Simulation summary

Task: estimate the r2SCAN+rVV10 result for triclinic C2H9AsN4O4S [P-1].
Answer: mean Bader basin volume (C) 5.9 Å³, mean Bader basin volume (H) 2.4 Å³, mean Bader basin volume (As) 7.9 Å³, mean Bader basin volume (O) 17.1 Å³, mean Bader basin volume (N) 16.1 Å³ and mean Bader basin volume (S) 33.3 Å³

Q: What does r2SCAN meta-GGA give for orthorhombic AlNbZn [Imma]?
A: The mean Bader basin volume (Nb) is 17.5 Å³, the mean Bader basin volume (Zn) is 16.8 Å³ and the mean Bader basin volume (Al) is 11.2 Å³.

Task: estimate the r2SCAN meta-GGA result for trigonal GdO8Se2Tl [P-3m1].
Answer: mean Bader basin volume (Tl) 30.4 Å³, mean Bader basin volume (Gd) 14.9 Å³, mean Bader basin volume (Se) 8.5 Å³ and mean Bader basin volume (O) 18.3 Å³

Task: estimate the r2SCAN meta-GGA result for orthorhombic Cu4Ge2Y [Cmmm].
Answer: mean Bader basin volume (Y) 15.6 Å³, mean Bader basin volume (Cu) 13.3 Å³ and mean Bader basin volume (Ge) 19.0 Å³

Q: What does r2SCAN meta-GGA give for triclinic Ba4N4Ti [P-1]?
A: The mean Bader basin volume (Ba) is 26.2 Å³, the mean Bader basin volume (Ti) is 9.2 Å³ and the mean Bader basin volume (N) is 19.2 Å³.

Q: What does r2SCAN+rVV10 give for rhombohedral AcILiN [R3m]?
A: The mean Bader basin volume (Li) is 3.6 Å³, the mean Bader basin volume (Ac) is 27.8 Å³, the mean Bader basin volume (N) is 22.8 Å³ and the mean Bader basin volume (I) is 46.5 Å³.

Task: estimate the r2SCAN meta-GGA result for La21Mn8C12Bi7 [Fm-3m].
Answer: mean Bader basin volume (La) 25.1 Å³, mean Bader basin volume (Mn) 14.4 Å³, mean Bader basin volume (C) 16.1 Å³ and mean Bader basin volume (Bi) 48.7 Å³

Q: What does r2SCAN meta-GGA give for tetragonal Ag2GeLaSi [I4mm]?
A: The mean Bader basin volume (La) is 22.3 Å³, the mean Bader basin volume (Ag) is 19.7 Å³, the mean Bader basin volume (Ge) is 21.3 Å³ and the mean Bader basin volume (Si) is 18.6 Å³.

Task: estimate the r2SCAN+rVV10 result for KGdGeSe4 [P21].
Answer: mean Bader basin volume (K) 22.1 Å³, mean Bader basin volume (Gd) 17.8 Å³, mean Bader basin volume (Ge) 14.6 Å³ and mean Bader basin volume (Se) 35.9 Å³

Task: estimate the r2SCAN meta-GGA result for hexagonal HfNi2Zn [P63/mmc].
Answer: mean Bader basin volume (Hf) 13.7 Å³, mean Bader basin volume (Ni) 14.5 Å³ and mean Bader basin volume (Zn) 13.3 Å³

Q: What does r2SCAN meta-GGA give for orthorhombic AuCu6Pd5 [Immm]?
A: The mean Bader basin volume (Pd) is 15.6 Å³, the mean Bader basin volume (Cu) is 10.8 Å³ and the mean Bader basin volume (Au) is 17.6 Å³.

Task: estimate the r2SCAN meta-GGA result for Mg2In9Sn [P4/mmm].
Answer: mean Bader basin volume (Mg) 8.7 Å³, mean Bader basin volume (In) 28.4 Å³ and mean Bader basin volume (Sn) 28.3 Å³

Task: estimate the r2SCAN meta-GGA result for Zr3CoAu [C2/m].
Answer: mean Bader basin volume (Zr) 17.0 Å³, mean Bader basin volume (Co) 19.8 Å³ and mean Bader basin volume (Au) 28.3 Å³

Task: estimate the r2SCAN+rVV10 result for rhombohedral AcBi3Mg3 [R-3].
Answer: mean Bader basin volume (Ac) 28.8 Å³, mean Bader basin volume (Mg) 8.5 Å³ and mean Bader basin volume (Bi) 60.0 Å³

Task: estimate the r2SCAN meta-GGA result for tetragonal GaIn3Y4 [P4/mmm].
Answer: mean Bader basin volume (Y) 18.3 Å³, mean Bader basin volume (In) 33.8 Å³ and mean Bader basin volume (Ga) 29.5 Å³

Task: estimate the r2SCAN meta-GGA result for B20 FeGe.
Answer: mean Bader basin volume (Fe) 11.4 Å³ and mean Bader basin volume (Ge) 14.9 Å³

Q: What does r2SCAN+U+rVV10 give for Fe3Sb2O4Br4 [Cmce]?
A: The mean Bader basin volume (Fe) is 12.0 Å³, the mean Bader basin volume (Sb) is 22.4 Å³, the mean Bader basin volume (O) is 14.4 Å³ and the mean Bader basin volume (Br) is 35.9 Å³.

Q: What does r2SCAN meta-GGA give for tetragonal GaIr4Sc5 [P4/mmm]?
A: The mean Bader basin volume (Sc) is 9.9 Å³, the mean Bader basin volume (Ir) is 24.4 Å³ and the mean Bader basin volume (Ga) is 22.9 Å³.

Task: estimate the r2SCAN meta-GGA result for VFeIrGa [F-43m].
Answer: mean Bader basin volume (V) 9.4 Å³, mean Bader basin volume (Fe) 11.8 Å³, mean Bader basin volume (Ir) 20.0 Å³ and mean Bader basin volume (Ga) 11.5 Å³

Q: What does r2SCAN meta-GGA give for monoclinic CaSr10 [C2/m]?
A: The mean Bader basin volume (Sr) is 53.4 Å³ and the mean Bader basin volume (Ca) is 79.1 Å³.

Task: estimate the r2SCAN+U result for monoclinic F6MoNa3 [P21/c].
Answer: mean Bader basin volume (Na) 8.2 Å³, mean Bader basin volume (Mo) 12.7 Å³ and mean Bader basin volume (F) 15.6 Å³

Task: estimate the r2SCAN meta-GGA result for Ca3PtAl3Si2 [P-62m].
Answer: mean Bader basin volume (Ca) 13.2 Å³, mean Bader basin volume (Pt) 38.1 Å³, mean Bader basin volume (Al) 11.7 Å³ and mean Bader basin volume (Si) 33.1 Å³

Task: estimate the r2SCAN meta-GGA result for tetragonal AgPt4Sn3Sr2 [P-4m2].
Answer: mean Bader basin volume (Sr) 19.1 Å³, mean Bader basin volume (Pt) 26.8 Å³, mean Bader basin volume (Ag) 20.0 Å³ and mean Bader basin volume (Sn) 20.9 Å³

Q: What does r2SCAN meta-GGA give for tetragonal CrSi2Ti2 [P4/mbm]?
A: The mean Bader basin volume (Ti) is 10.3 Å³, the mean Bader basin volume (Cr) is 14.2 Å³ and the mean Bader basin volume (Si) is 18.2 Å³.